DFT results

Rb4ZrTiAs4 in I222; GGA-PBEsol; compression modulus 22 GPa
UCr4C4 in I4/m; r2SCAN meta-GGA; compression modulus 238 GPa